Calculated properties

* CoAl (Pm-3m), in biaxial tension in (111), equal strains in the plane, free along its normal: r²SCAN (remark: run without spin, though a magnetic state lies lower at the highest stress) distance between the Co-Al neighbours that the load stretches most (at 0% biaxial strain) 2.442 Å, distance between the Co-Al neighbours that the load stretches most (at 0.8% biaxial strain) 2.458 Å, distance between the Co-Al neighbours that the load stretches most (at 2% biaxial strain) 2.483 Å, distance between the Co-Al neighbours that the load stretches most (at 4% biaxial strain) 2.525 Å, distance between the Co-Al neighbours that the load stretches most (at 6% biaxial strain) 2.568 Å, distance between the Co-Al neighbours that the load stretches most (at 8% biaxial strain) 2.610 Å